DFT results

Ta2ReS4Se2 (space group P3m1, no. 156) / optB88-vdW / density of states within about 0.2 eV of the Fermi level 0.794 states/eV per atom / spin polarisation near the Fermi level 3.83 % / largest spin moment on one atom 0.233 μB
MnPd$_2$Ga (space group No. 225) / LDA (VWN) / density of states within about 0.2 eV of the Fermi level 0.505 states/eV per atom / mean Fermi velocity 5.983 10⁵ m/s / spin polarisation near the Fermi level -21.89 % / largest spin moment on one atom 3.663 μB
LaNiRuSn$_2$ (space group No. 129) / r2SCAN-L / density of states within about 0.2 eV of the Fermi level 0.569 states/eV per atom
L12 PdCu$_3$ (space group No. 221), uniaxially strained by -3% along [111], zero transverse strain / MS2 / density of states within about 0.2 eV of the Fermi level 0.357 states/eV per atom / mean Fermi velocity 7.006 10⁵ m/s
Ag$_2$Si$_3$ (space group No. 194) / GAM / density of states within about 0.2 eV of the Fermi level 0.366 states/eV per atom
Mg$_2$PdAl (space group No. 123), uniaxial strain ε = -2.4% along [100] / PBEsol / density of states within about 0.2 eV of the Fermi level 0.341 states/eV per atom / mean Fermi velocity 9.090 10⁵ m/s / energy relative to the unstrained cell 1.070 meV/atom / uniaxial stress, positive in tension -0.759 GPa
FePt2Ga (space group I4/mmm), +2% uniaxial strain along [001], other dimensions held / r2SCAN / density of states within about 0.2 eV of the Fermi level 0.345 states/eV per atom / mean Fermi velocity 6.400 10⁵ m/s / spin polarisation near the Fermi level -35.11 % / largest spin moment on one atom 3.150 μB
Li$_7$Ni$_2$ (space group No. 162) / MS2 / density of states within about 0.2 eV of the Fermi level 0.617 states/eV per atom
HfZrAg$_4$ (space group No. 71) / PBEsol / density of states within about 0.2 eV of the Fermi level 0.635 states/eV per atom
CaRh3Ga2 (space group P6/mmm) / HSE06 / density of states within about 0.2 eV of the Fermi level 0.338 states/eV per atom / shear modulus (Hill average) 63.73 GPa / Young's modulus (Hill average) 165.5 GPa / elastic constant C11 198.0 GPa / elastic constant C12 69.30 GPa / elastic constant C13 121.3 GPa
Mn$_2$CoCd (space group No. 216) / PBEsol (remark: not the ground state; doubtful) / density of states within about 0.2 eV of the Fermi level 1.014 states/eV per atom / spin polarisation near the Fermi level 3.12 %
PdCu$_4$Sn (space group No. 216) / rMS-RPBEl / density of states within about 0.2 eV of the Fermi level 0.485 states/eV per atom
Ti$_4$GaSn (space group No. 187), (0001)-plane biaxial strain: +1% / PBEsol / density of states within about 0.2 eV of the Fermi level 1.038 states/eV per atom / energy relative to the unstrained cell 2.258 meV/atom / mean in-plane stress, positive in tension 2.939 GPa
YRu$_2$GeSi (space group No. 107) / PBEsol / density of states within about 0.2 eV of the Fermi level 0.543 states/eV per atom
ZrNi$_2$As$_2$ (space group No. 139) / HLE17 / density of states within about 0.2 eV of the Fermi level 0.530 states/eV per atom
Ta$_5$Re$_3$ (space group No. 123) / rVV10 / density of states within about 0.2 eV of the Fermi level 0.319 states/eV per atom
TaVPt4Ni2 (space group C222) / r2SCAN / density of states within about 0.2 eV of the Fermi level 0.573 states/eV per atom / spin polarisation near the Fermi level 33.12 % / largest spin moment on one atom 1.250 μB
MnCrAl$_6$ (space group No. 123) / TASK / density of states within about 0.2 eV of the Fermi level 0.355 states/eV per atom / spin polarisation near the Fermi level -18.13 % / largest spin moment on one atom 2.975 μB
W$_3$Ge (space group No. 223) / SCAN / density of states within about 0.2 eV of the Fermi level 0.445 states/eV per atom
Sc$_2$PdSb$_3$ (space group No. 115), (001) biaxial strain, ε$_∥$ = +1.5%, ε$_⊥$ = 0 / HSE06 / density of states within about 0.2 eV of the Fermi level 0.439 states/eV per atom
Pb$_2$SnZn$_2$Te$_5$ (space group No. 160) / vdW-DF2 / density of states within about 0.2 eV of the Fermi level 0.161 states/eV per atom
Ti$_2$Sn (space group No. 194) / PBEsol (remark: doubtful: the average over energy may be far from the value at the Fermi level itself, and can even change the other way) / density of states within about 0.2 eV of the Fermi level 0.604 states/eV per atom
LaTa2Si2C (space group P4/mmm) / vdW-DF-cx / density of states within about 0.2 eV of the Fermi level 0.537 states/eV per atom
AuNiP (space group P4/nmm) / WC / density of states within about 0.2 eV of the Fermi level 0.675 states/eV per atom
orthorhombic Ag$_3$Sn / r2SCAN+D3(BJ)-ATM / density of states within about 0.2 eV of the Fermi level 0.268 states/eV per atom
AgPt4Zn3 (space group I4/mmm) / r2SCAN / density of states within about 0.2 eV of the Fermi level 0.253 states/eV per atom
HfZrRuCo (space group No. 216) / WC / density of states within about 0.2 eV of the Fermi level 0.591 states/eV per atom / mean Fermi velocity 3.950 10⁵ m/s / spin polarisation near the Fermi level 36.85 % / largest spin moment on one atom 0.980 μB
NiAgIr6 (space group P4/mmm), on the lattice of PtAgIr6 / r2SCAN-L / density of states within about 0.2 eV of the Fermi level 1.253 states/eV per atom / spin polarisation near the Fermi level -25.08 % / largest spin moment on one atom 0.937 μB
Ta2Re4W (space group C2/m) / HSE06 / density of states within about 0.2 eV of the Fermi level 0.517 states/eV per atom
SrCaSnP$_2$ (space group No. 36), keeping the SrCaZnP$_2$ lattice / PBEsol / density of states within about 0.2 eV of the Fermi level 0.168 states/eV per atom
SrAg$_6$As$_2$ (space group No. 123) / AM05 / density of states within about 0.2 eV of the Fermi level 0.332 states/eV per atom
Y$_4$CuAuZn$_2$ (space group No. 25) / r2SCAN+rVV10 / density of states within about 0.2 eV of the Fermi level 0.633 states/eV per atom